Computed values

At the Boltzmann equation in PET-OMAD (on a structure that the potential relaxed and DFT didn't) level, tetragonal GaSi2As (I-42d, no. 122) (temperature: 300) shows a direction-averaged lattice thermal conductivity at 300 K from the phonon BTE with a machine-learning interatomic potential of 42.30 W/m·K, a MLIP-BTE lattice thermal conductivity κ_L in the best-conducting direction at 300 K of 44.90 W/m·K, a lowest directional lattice thermal conductivity at 300 K from the Boltzmann transport equation with a machine-learning interatomic potential of 37.1 W/m·K, a κ_L anisotropy (max/min) at 300 K from the phonon BTE with an ML potential of 1.21, an average lattice thermal conductivity without isotope scattering at 300 K from the Boltzmann transport equation with a machine-learned interatomic potential of 43.80 W/m·K and an avg. phonon linewidth/frequency (300 K, BTE, ML potential) of 0.3 %.

At the Boltzmann equation in PET-MAD, on a structure that the potential relaxed and DFT didn't level, orthorhombic K2CuP (Cmcm, no. 63) (temperature: 300) shows a direction-averaged lattice thermal conductivity at 300 K from the phonon BTE with a machine-learning interatomic potential of 1.35 W/m·K, a MLIP-BTE lattice thermal conductivity κ_L in the best-conducting direction at 300 K of 1.48 W/m·K, a lowest directional lattice thermal conductivity at 300 K from the Boltzmann transport equation with a machine-learning interatomic potential of 1.22 W/m·K, a κ_L anisotropy (max/min) at 300 K from the phonon BTE with an ML potential of 1.21, an average lattice thermal conductivity without isotope scattering at 300 K from the Boltzmann transport equation with a machine-learned interatomic potential of 1.36 W/m·K and an avg. phonon linewidth/frequency (300 K, BTE, ML potential) of 4.4 %.

According to Boltzmann equation in PET-OMAD (on a structure that the potential relaxed and DFT didn't), trigonal PtHf2Se6 (P-3m1, no. 164) (temperature: 300) has a direction-averaged lattice thermal conductivity at 300 K from the phonon BTE with a machine-learning interatomic potential of 10.10 W/m·K, an average lattice thermal conductivity without isotope scattering at 300 K from the Boltzmann transport equation with a machine-learned interatomic potential of 10.40 W/m·K, an avg. phonon linewidth/frequency (300 K, BTE, ML potential) of 1.8 % and a Λ_50 at 300 K (phonon BTE, MLIP) of 63.0 nm.

According to Boltzmann equation in PET-MAD, on a structure that the potential relaxed and DFT didn't, rhombohedral AuScS2 (R-3m, no. 166) (temperature: 300) has a direction-averaged lattice thermal conductivity at 300 K from the phonon BTE with a machine-learning interatomic potential of 9.06 W/m·K, a MLIP-BTE lattice thermal conductivity κ_L in the best-conducting direction at 300 K of 10.87 W/m·K, a lowest directional lattice thermal conductivity at 300 K from the Boltzmann transport equation with a machine-learning interatomic potential of 8.15 W/m·K, a κ_L anisotropy (max/min) at 300 K from the phonon BTE with an ML potential of 1.33, an average lattice thermal conductivity without isotope scattering at 300 K from the Boltzmann transport equation with a machine-learned interatomic potential of 9.08 W/m·K and an avg. phonon linewidth/frequency (300 K, BTE, ML potential) of 1.5 %.

According to Boltzmann equation in PET-MAD, on a structure that the potential relaxed and DFT didn't, hexagonal Na2Be2AsP (P-6m2, no. 187) (temperature: 300) has a direction-averaged lattice thermal conductivity at 300 K from the phonon BTE with a machine-learning interatomic potential of 12.09 W/m·K, a MLIP-BTE lattice thermal conductivity κ_L in the best-conducting direction at 300 K of 16.93 W/m·K, a lowest directional lattice thermal conductivity at 300 K from the Boltzmann transport equation with a machine-learning interatomic potential of 2.40 W/m·K, a κ_L anisotropy (max/min) at 300 K from the phonon BTE with an ML potential of 7.07, an average lattice thermal conductivity without isotope scattering at 300 K from the Boltzmann transport equation with a machine-learned interatomic potential of 12.09 W/m·K and an avg. phonon linewidth/frequency (300 K, BTE, ML potential) of 1.2 %.

According to Boltzmann equation in PET-MAD, on a structure that the potential relaxed and DFT didn't, Cs3AuSn4 (Pmmn) (temperature: 300) has a direction-averaged lattice thermal conductivity at 300 K from the phonon BTE with a machine-learning interatomic potential of 0.37 W/m·K, a MLIP-BTE lattice thermal conductivity κ_L in the best-conducting direction at 300 K of 0.56 W/m·K, a lowest directional lattice thermal conductivity at 300 K from the Boltzmann transport equation with a machine-learning interatomic potential of 0.22 W/m·K, a κ_L anisotropy (max/min) at 300 K from the phonon BTE with an ML potential of 2.54, an average lattice thermal conductivity without isotope scattering at 300 K from the Boltzmann transport equation with a machine-learned interatomic potential of 0.37 W/m·K and an avg. phonon linewidth/frequency (300 K, BTE, ML potential) of 6.0 %.

According to Boltzmann equation in PET-MAD, on a structure that the potential relaxed and DFT didn't, hexagonal NaTaS2 (P-6m2, no. 187) (temperature: 300) has a direction-averaged lattice thermal conductivity at 300 K from the phonon BTE with a machine-learning interatomic potential of 13.70 W/m·K, a MLIP-BTE lattice thermal conductivity κ_L in the best-conducting direction at 300 K of 17.53 W/m·K, a lowest directional lattice thermal conductivity at 300 K from the Boltzmann transport equation with a machine-learning interatomic potential of 6.04 W/m·K, a κ_L anisotropy (max/min) at 300 K from the phonon BTE with an ML potential of 2.90, an average lattice thermal conductivity without isotope scattering at 300 K from the Boltzmann transport equation with a machine-learned interatomic potential of 13.76 W/m·K and an avg. phonon linewidth/frequency (300 K, BTE, ML potential) of 1.1 %.

At the Boltzmann equation in PET-MAD, on a structure that the potential relaxed and DFT didn't level, tetragonal KCaBi (P4/nmm, no. 129) (temperature: 300) shows a direction-averaged lattice thermal conductivity at 300 K from the phonon BTE with a machine-learning interatomic potential of 1.53 W/m·K, a MLIP-BTE lattice thermal conductivity κ_L in the best-conducting direction at 300 K of 1.85 W/m·K, a lowest directional lattice thermal conductivity at 300 K from the Boltzmann transport equation with a machine-learning interatomic potential of 0.89 W/m·K, a κ_L anisotropy (max/min) at 300 K from the phonon BTE with an ML potential of 2.08, an average lattice thermal conductivity without isotope scattering at 300 K from the Boltzmann transport equation with a machine-learned interatomic potential of 1.55 W/m·K and an avg. phonon linewidth/frequency (300 K, BTE, ML potential) of 2.8 %.

According to Boltzmann equation in PET-MAD, on a structure that the potential relaxed and DFT didn't, CsZn2Sb2 (C2/m) (temperature: 300) has a direction-averaged lattice thermal conductivity at 300 K from the phonon BTE with a machine-learning interatomic potential of 0.67 W/m·K, a MLIP-BTE lattice thermal conductivity κ_L in the best-conducting direction at 300 K of 1.29 W/m·K, a lowest directional lattice thermal conductivity at 300 K from the Boltzmann transport equation with a machine-learning interatomic potential of 0.29 W/m·K, a κ_L anisotropy (max/min) at 300 K from the phonon BTE with an ML potential of 4.50, an average lattice thermal conductivity without isotope scattering at 300 K from the Boltzmann transport equation with a machine-learned interatomic potential of 0.68 W/m·K and an avg. phonon linewidth/frequency (300 K, BTE, ML potential) of 4.8 %.

According to Boltzmann equation in PET-MAD, on a structure that the potential relaxed and DFT didn't, hexagonal CaWN2 (P63/mmc, no. 194) (temperature: 300) has a direction-averaged lattice thermal conductivity at 300 K from the phonon BTE with a machine-learning interatomic potential of 59.37 W/m·K, a MLIP-BTE lattice thermal conductivity κ_L in the best-conducting direction at 300 K of 76.93 W/m·K, a lowest directional lattice thermal conductivity at 300 K from the Boltzmann transport equation with a machine-learning interatomic potential of 24.25 W/m·K, a κ_L anisotropy (max/min) at 300 K from the phonon BTE with an ML potential of 3.17, an average lattice thermal conductivity without isotope scattering at 300 K from the Boltzmann transport equation with a machine-learned interatomic potential of 66.96 W/m·K and an avg. phonon linewidth/frequency (300 K, BTE, ML potential) of 0.3 %.

According to Boltzmann equation in PET-MAD, on a structure that the potential relaxed and DFT didn't, tetragonal K2Li2TiSe4 (P42/mcm, no. 132) (temperature: 300) has a direction-averaged lattice thermal conductivity at 300 K from the phonon BTE with a machine-learning interatomic potential of 0.61 W/m·K, a MLIP-BTE lattice thermal conductivity κ_L in the best-conducting direction at 300 K of 0.71 W/m·K, a lowest directional lattice thermal conductivity at 300 K from the Boltzmann transport equation with a machine-learning interatomic potential of 0.42 W/m·K, a κ_L anisotropy (max/min) at 300 K from the phonon BTE with an ML potential of 1.68, an average lattice thermal conductivity without isotope scattering at 300 K from the Boltzmann transport equation with a machine-learned interatomic potential of 0.63 W/m·K and an avg. phonon linewidth/frequency (300 K, BTE, ML potential) of 5.4 %.

At the Boltzmann equation in PET-MAD, on a structure that the potential relaxed and DFT didn't level, tetragonal TaBO4 (tantalum borate) (I41/amd, no. 141) (temperature: 300) shows a direction-averaged lattice thermal conductivity at 300 K from the phonon BTE with a machine-learning interatomic potential of 40.36 W/m·K, a MLIP-BTE lattice thermal conductivity κ_L in the best-conducting direction at 300 K of 46.06 W/m·K, a lowest directional lattice thermal conductivity at 300 K from the Boltzmann transport equation with a machine-learning interatomic potential of 37.5 W/m·K, a κ_L anisotropy (max/min) at 300 K from the phonon BTE with an ML potential of 1.23, an average lattice thermal conductivity without isotope scattering at 300 K from the Boltzmann transport equation with a machine-learned interatomic potential of 40.51 W/m·K and an avg. phonon linewidth/frequency (300 K, BTE, ML potential) of 0.7 %.

According to Boltzmann equation in PET-OMat, on a structure that the potential relaxed and DFT didn't, rhombohedral LiCePO (R-3m, no. 166) (temperature: 300) has a direction-averaged lattice thermal conductivity at 300 K from the phonon BTE with a machine-learning interatomic potential of 4.68 W/m·K, a MLIP-BTE lattice thermal conductivity κ_L in the best-conducting direction at 300 K of 5.40 W/m·K, a lowest directional lattice thermal conductivity at 300 K from the Boltzmann transport equation with a machine-learning interatomic potential of 3.24 W/m·K, a κ_L anisotropy (max/min) at 300 K from the phonon BTE with an ML potential of 1.67, an average lattice thermal conductivity without isotope scattering at 300 K from the Boltzmann transport equation with a machine-learned interatomic potential of 4.71 W/m·K and an avg. phonon linewidth/frequency (300 K, BTE, ML potential) of 2.4 %.

According to Boltzmann equation in PET-MAD, on a structure that the potential relaxed and DFT didn't, orthorhombic LiSi2O3N (Pca21, no. 29) (temperature: 300) has a direction-averaged lattice thermal conductivity at 300 K from the phonon BTE with a machine-learning interatomic potential of 16.86 W/m·K, an average lattice thermal conductivity without isotope scattering at 300 K from the Boltzmann transport equation with a machine-learned interatomic potential of 17.07 W/m·K, an avg. phonon linewidth/frequency (300 K, BTE, ML potential) of 0.7 %, a MLIP-BTE fraction of phonon thermal conductivity arising from intermode tunneling at 300 K of 3 %, a fraction of the scattering of heat-carrying phonons arising from four-phonon (4ph) processes at 300 K in a Boltzmann transport calculation with a machine learning interatomic potential (MLIP) of 5 % and a Λ_50 at 300 K (phonon BTE, MLIP) of 73.0 nm.

At the Boltzmann equation in PET-MAD, on a structure that the potential relaxed and DFT didn't level, ZnGa2HfN4 (I-42m) (temperature: 300) shows a direction-averaged lattice thermal conductivity at 300 K from the phonon BTE with a machine-learning interatomic potential of 51.11 W/m·K, a MLIP-BTE lattice thermal conductivity κ_L in the best-conducting direction at 300 K of 52.42 W/m·K, a lowest directional lattice thermal conductivity at 300 K from the Boltzmann transport equation with a machine-learning interatomic potential of 48.48 W/m·K, a κ_L anisotropy (max/min) at 300 K from the phonon BTE with an ML potential of 1.08, an average lattice thermal conductivity without isotope scattering at 300 K from the Boltzmann transport equation with a machine-learned interatomic potential of 56.37 W/m·K and an avg. phonon linewidth/frequency (300 K, BTE, ML potential) of 0.3 %.

According to Boltzmann equation in PET-MAD (on a structure that the potential relaxed and DFT didn't), magnesite (magnesium carbonate) (R-3c, no. 167) (temperature: 300) has a direction-averaged lattice thermal conductivity at 300 K from the phonon BTE with a machine-learning interatomic potential of 17.40 W/m·K, a MLIP-BTE lattice thermal conductivity κ_L in the best-conducting direction at 300 K of 18.10 W/m·K, a lowest directional lattice thermal conductivity at 300 K from the Boltzmann transport equation with a machine-learning interatomic potential of 17 W/m·K, a κ_L anisotropy (max/min) at 300 K from the phonon BTE with an ML potential of 1.06, an average lattice thermal conductivity without isotope scattering at 300 K from the Boltzmann transport equation with a machine-learned interatomic potential of 17.80 W/m·K and an avg. phonon linewidth/frequency (300 K, BTE, ML potential) of 1.0 %. Measurements on MgCO3 (R-3c) find a thermal conductivity of 5.83 W/(m K) (magnesite, polycrystal, 298 K, average over crystal orientations).

According to Boltzmann equation in PET-MAD, on a structure that the potential relaxed and DFT didn't, orthorhombic Na3CuGe4 (Pmmn, no. 59) (temperature: 300) has a direction-averaged lattice thermal conductivity at 300 K from the phonon BTE with a machine-learning interatomic potential of 1.55 W/m·K, a MLIP-BTE lattice thermal conductivity κ_L in the best-conducting direction at 300 K of 2.11 W/m·K, a lowest directional lattice thermal conductivity at 300 K from the Boltzmann transport equation with a machine-learning interatomic potential of 0.88 W/m·K, a κ_L anisotropy (max/min) at 300 K from the phonon BTE with an ML potential of 2.39, an average lattice thermal conductivity without isotope scattering at 300 K from the Boltzmann transport equation with a machine-learned interatomic potential of 1.56 W/m·K and an avg. phonon linewidth/frequency (300 K, BTE, ML potential) of 3.6 %.

At the Boltzmann equation in PET-MAD, on a structure that the potential relaxed and DFT didn't level, trigonal ZnBr2 (zinc bromide) (P3121, no. 152) (temperature: 300) shows a direction-averaged lattice thermal conductivity at 300 K from the phonon BTE with a machine-learning interatomic potential of 0.37 W/m·K, a MLIP-BTE lattice thermal conductivity κ_L in the best-conducting direction at 300 K of 0.56 W/m·K, a lowest directional lattice thermal conductivity at 300 K from the Boltzmann transport equation with a machine-learning interatomic potential of 0.28 W/m·K, a κ_L anisotropy (max/min) at 300 K from the phonon BTE with an ML potential of 1.98, an average lattice thermal conductivity without isotope scattering at 300 K from the Boltzmann transport equation with a machine-learned interatomic potential of 0.38 W/m·K and an avg. phonon linewidth/frequency (300 K, BTE, ML potential) of 7.2 %.

At the Boltzmann equation in PET-MAD, on a structure that the potential relaxed and DFT didn't level, NaRhO2 (Fd-3m) (temperature: 300) shows a direction-averaged lattice thermal conductivity at 300 K from the phonon BTE with a machine-learning interatomic potential of 26.56 W/m·K, a MLIP-BTE lattice thermal conductivity κ_L in the best-conducting direction at 300 K of 26.56 W/m·K, a lowest directional lattice thermal conductivity at 300 K from the Boltzmann transport equation with a machine-learning interatomic potential of 26.56 W/m·K, a κ_L anisotropy (max/min) at 300 K from the phonon BTE with an ML potential of 1.00, an average lattice thermal conductivity without isotope scattering at 300 K from the Boltzmann transport equation with a machine-learned interatomic potential of 26.57 W/m·K and an avg. phonon linewidth/frequency (300 K, BTE, ML potential) of 1.1 %.

According to Boltzmann equation in PET-MAD, on a structure that the potential relaxed and DFT didn't, hexagonal La2O2S (P-3m1) (temperature: 300) has a direction-averaged lattice thermal conductivity at 300 K from the phonon BTE with a machine-learning interatomic potential of 9.27 W/m·K, a MLIP-BTE lattice thermal conductivity κ_L in the best-conducting direction at 300 K of 9.87 W/m·K, a lowest directional lattice thermal conductivity at 300 K from the Boltzmann transport equation with a machine-learning interatomic potential of 8.08 W/m·K, a κ_L anisotropy (max/min) at 300 K from the phonon BTE with an ML potential of 1.22, an average lattice thermal conductivity without isotope scattering at 300 K from the Boltzmann transport equation with a machine-learned interatomic potential of 9.30 W/m·K and an avg. phonon linewidth/frequency (300 K, BTE, ML potential) of 1.8 %. In the lab, it shows a thermal conductivity of 0.05 W/(cm K), or 5 W/(m K) (hexagonal, single crystal).

At the Boltzmann equation in PET-MAD, on a structure that the potential relaxed and DFT didn't level, monoclinic LuWN3 (C2/m, no. 12) (temperature: 300, grain: 50) shows a direction-averaged lattice thermal conductivity at 300 K from the phonon BTE with a machine-learning interatomic potential of 6.33 W/m·K, a MLIP-BTE lattice thermal conductivity κ_L in the best-conducting direction at 300 K of 8.58 W/m·K, a lowest directional lattice thermal conductivity at 300 K from the Boltzmann transport equation with a machine-learning interatomic potential of 3.12 W/m·K, a κ_L anisotropy (max/min) at 300 K from the phonon BTE with an ML potential of 2.75, an average lattice thermal conductivity without isotope scattering at 300 K from the Boltzmann transport equation with a machine-learned interatomic potential of 6.34 W/m·K and an avg. phonon linewidth/frequency (300 K, BTE, ML potential) of 1.8 %.

At the Boltzmann equation in PET-MAD, on a structure that the potential relaxed and DFT didn't level, KNi2ScO6 (C2/m) (temperature: 300) shows a direction-averaged lattice thermal conductivity at 300 K from the phonon BTE with a machine-learning interatomic potential of 8.29 W/m·K, a MLIP-BTE lattice thermal conductivity κ_L in the best-conducting direction at 300 K of 11.68 W/m·K, a lowest directional lattice thermal conductivity at 300 K from the Boltzmann transport equation with a machine-learning interatomic potential of 1.61 W/m·K, a κ_L anisotropy (max/min) at 300 K from the phonon BTE with an ML potential of 7.27, an average lattice thermal conductivity without isotope scattering at 300 K from the Boltzmann transport equation with a machine-learned interatomic potential of 8.45 W/m·K and an avg. phonon linewidth/frequency (300 K, BTE, ML potential) of 1.3 %.

At the Boltzmann equation in PET-OMat, on a structure that the potential relaxed and DFT didn't level, monoclinic Sm2VPO8 (P21, no. 4) (temperature: 300) shows a direction-averaged lattice thermal conductivity at 300 K from the phonon BTE with a machine-learning interatomic potential of 1.65 W/m·K, a MLIP-BTE lattice thermal conductivity κ_L in the best-conducting direction at 300 K of 1.87 W/m·K, a lowest directional lattice thermal conductivity at 300 K from the Boltzmann transport equation with a machine-learning interatomic potential of 1.37 W/m·K, a κ_L anisotropy (max/min) at 300 K from the phonon BTE with an ML potential of 1.37, an average lattice thermal conductivity without isotope scattering at 300 K from the Boltzmann transport equation with a machine-learned interatomic potential of 1.66 W/m·K and an avg. phonon linewidth/frequency (300 K, BTE, ML potential) of 3.1 %.

At the Boltzmann equation in PET-MAD (on a structure that the potential relaxed and DFT didn't) level, α-bismuth selenide (temperature: 300) shows a direction-averaged lattice thermal conductivity at 300 K from the phonon BTE with a machine-learning interatomic potential of 1.80 W/m·K, a MLIP-BTE lattice thermal conductivity κ_L in the best-conducting direction at 300 K of 2.40 W/m·K, a lowest directional lattice thermal conductivity at 300 K from the Boltzmann transport equation with a machine-learning interatomic potential of 0.80 W/m·K, a κ_L anisotropy (max/min) at 300 K from the phonon BTE with an ML potential of 3.08, an average lattice thermal conductivity without isotope scattering at 300 K from the Boltzmann transport equation with a machine-learned interatomic potential of 1.80 W/m·K and an avg. phonon linewidth/frequency (300 K, BTE, ML potential) of 3.9 %. When it is measured, the thermal conductivity is 2.4 W/(m K) (tetradymite, 300 K).